First-principles data

crystal & system & theory & remark & result \\
\hline
(101) face of alpha-cristobalite SiO2 carrying 4.9 hydroxyls per square nanometre as single silanols & surface O atom (bonded to H and Si, and to Hf of the adsorbate; 0.2 Å below the adsorbate-free surface's top heavy atom) beside the adsorbed product of the step Al-O-H* + HfCl4 → Al-O-HfCl3* + HCl (earlier: AlMe3 monomer binds at O-H and loses Me as CH4, then H2O replaces the grafted group's Me with OH, releasing CH4 (twice)), θ = 0.61 nm⁻² & r2SCAN+rVV10 & the product may have lower forms & bonded O–H distance 0.98 Å; bonded O–Si distance 1.70 Å; interatomic distance of the O-Hf bond (substrate to adsorbate) 2.29 Å \\
(10-10)-oriented AlN whose outermost Al atoms each carry one OH and whose outermost N atoms each carry one H & surface O atom (bonded to H and Al, and to Hf of the adsorbate; donating an H bond to O; level with the adsorbate-free surface's top heavy atom) beside the adsorbed product of the step O-H* + HfCl4 → O-HfCl3* + HCl, θ = 1.08 nm⁻² & r2SCAN+rVV10 & the surface is metastable, as it has a lower form; the product may have lower forms & bonded O–H distance 0.98 Å; bonded O–Al distance 1.77 Å; interatomic distance of the O-Hf bond (substrate to adsorbate) 2.26 Å; r(H···O) as hydrogen-bond donor 1.98 Å \\
Ru(0001), with a quarter layer of O in hcp hollows (2×2) & O atom (bonded to H and C, and to Ru of the surface; donating an H bond to O) of intact adsorbed EtOH, coverage 0.99 per nm² & r2SCAN+rVV10 & - & bonded O–H distance 0.97 Å; bonded O–C distance 1.45 Å; O–Ru bond length to the surface 2.21 Å; r(H···O) as hydrogen-bond donor 2.20 Å; Δz above the uppermost heavy atom of the adsorbate-free surface 1.0 Å \\
p(2×2)-O/Ir(111) (0.25 ML, fcc hollow) & O atom (in OH; bonded to H, and to Ir of the surface) of reacted acetic acid (split into C2H3O (on Ir and O) and OH (on Ir)), θ = 0.98 nm⁻² & r2SCAN+rVV10 & other products may be lower & bonded O–H distance 0.97 Å; O–Ir bond length to the surface 1.98 Å; Δz above the uppermost heavy atom of the adsorbate-free surface 0.8 Å \\
amorphous Al2O3 with 7.2 OH groups/nm² & surface O atom (bonded to H and Al, and to Hf of the adsorbate; donating an H bond to Cl; 0.6 Å below the adsorbate-free surface's top heavy atom) beside intact adsorbed HfCp2Cl2, θ = 0.90 nm⁻² & r2SCAN+rVV10 & one small patch, and a learned potential made the glass; the surface is metastable, as it has a lower form & bonded O–H distance 0.97 Å; bonded O–Al distance 1.86 Å; interatomic distance of the O-Hf bond (substrate to adsorbate) 2.14 Å; r(H···Cl) as hydrogen-bond donor 2.16 Å \\
(0001)-oriented 4H-SiC with all top-layer Si atoms capped 1:1 by H & O atom (in OH; bonded to H, and to Si of the surface; donating an H bond to O) of reacted O3 (split into OH (with H from the slab, on Si) and HO2 (with H from the slab, on Si)), θ = 1.02 nm⁻² & r2SCAN+rVV10 & other products may be lower & bonded O–H distance 0.97 Å; O–Si bond length to the surface 1.64 Å; r(H···O) as hydrogen-bond donor 2.07 Å; Δz above the uppermost heavy atom of the adsorbate-free surface 1.6 Å \\
pristine TiN(100) & O atom (bonded to H and C, and to Ti of the surface; donating an H bond to O) of intact adsorbed acetylacetone (enol), θ = 0.86 nm⁻² & r2SCAN+rVV10 & - & bonded O–H distance 0.99 Å; bonded O–C distance 1.49 Å; O–Ti bond length to the surface 2.16 Å; r(H···O) as hydrogen-bond donor 1.73 Å; Δz above the uppermost heavy atom of the adsorbate-free surface 2.0 Å \\
fluorinated monoclinic HfO2(-111), with 18.3 F per nm² & O atom (bonded to H and C, and to Hf of the surface; donating an H bond to F) of intact adsorbed EtOH, coverage 0.76 per nm² & r2SCAN+rVV10 & the surface is metastable, as it has a lower form; a bond of the surface opens & bonded O–H distance 0.98 Å; bonded O–C distance 1.47 Å; O–Hf bond length to the surface 2.23 Å; r(H···F) as hydrogen-bond donor 1.62 Å; Δz above the uppermost heavy atom of the adsorbate-free surface 0.0 Å \\
amorphous InGaZnO4 with 6.9 OH groups/nm² & surface O atom (bonded to H and Ga, and to Ta of the adsorbate; donating an H bond to O; 0.5 Å below the adsorbate-free surface's top heavy atom) beside intact adsorbed Ta(NMe2)5, θ = 0.86 nm⁻² & r2SCAN+rVV10 & one small patch, and a learned potential made the glass; the surface is metastable, as it has a lower form; at best metastable, as a reacted form is lower & bonded O–H distance 0.97 Å; bonded O–Ga distance 1.99 Å; interatomic distance of the O-Ta bond (substrate to adsorbate) 2.11 Å; r(H···O) as hydrogen-bond donor 2.02 Å \\
bare monoclinic ZrO2(-111) & surface O atom (bonded to H and 2 Zr; 0.1 Å above the adsorbate-free surface's top heavy atom) beside reacted HF (split into F (on Zr) and H (on O)), coverage 0.75 per nm² & r2SCAN+rVV10 & other products may be lower & bonded O–H distance 0.96 Å; bonded O–Zr distance 2.19 Å \\
hydroxylated wurtzite ZnO(0001), with 5.6 bridging OH per nm² & surface O atom (bonded to H and 2 Zn; accepting an H bond from O; 0.1 Å above the adsorbate-free surface's top heavy atom) beside reacted HF (split into F (on Zn) and H (on O)), coverage 0.92 per nm² & r2SCAN+rVV10 & the slab has an unscreened polarization field; other products may be lower & bonded O–H distance 0.96 Å; minimum bond distance r_min(O–Zn) 2.08 Å; maximum O–Zn bond length 2.10 Å; H-to-acceptor distance in the hydrogen bond received from oxygen 1.73 Å \\
Si(100)(2×1) with 0.5 ML OH and 0.5 ML H paired on each dimer, with OH confined to one side of the row & surface O atom (bonded to H, and to Si of the adsorbate; donating an H bond to O; 1.8 Å above the adsorbate-free surface's top heavy atom) beside reacted SiHCl3 (split into Cl2H2OSi (with OH from the slab, with no bond to the surface) and Cl (on Si)), θ = 0.85 nm⁻² & r2SCAN+rVV10 & other products may be lower & bonded O–H distance 0.98 Å; interatomic distance of the O-Si bond (substrate to adsorbate) 1.61 Å; r(H···O) as hydrogen-bond donor 1.77 Å \\
distorted cubic TaN(100) without adsorbates & O atom (in OH; bonded to H, and to Ta of the surface) of reacted acetylacetone (enol) (split into C5H7O (on Ta) and OH (on Ta)), θ = 0.65 nm⁻² & r2SCAN+rVV10 & the thin slab distorts; the surface is metastable, as it has a lower form; other products may be lower & bonded O–H distance 0.97 Å; O–Ta bond length to the surface 1.92 Å; Δz above the uppermost heavy atom of the adsorbate-free surface 1.5 Å \\
pristine NiAl(110) & O atom (bonded to H and C, and to Al of the surface) of intact adsorbed iPrOH, θ = 1.08 nm⁻² & r2SCAN+rVV10 & - & bonded O–H distance 0.97 Å; bonded O–C distance 1.48 Å; O–Al bond length to the surface 1.98 Å; Δz above the uppermost heavy atom of the adsorbate-free surface 2.1 Å \\
bare C54-TiSi2(001) & O atom (bonded to H and C, and to Ti of the surface) of intact adsorbed acetic acid, coverage 0.64 per nm² & r2SCAN+rVV10 & the thin slab distorts; the surface is metastable, as it has a lower form & bonded O–H distance 0.97 Å; bonded O–C distance 1.48 Å; O–Ti bond length to the surface 2.15 Å; Δz above the uppermost heavy atom of the adsorbate-free surface 1.9 Å \\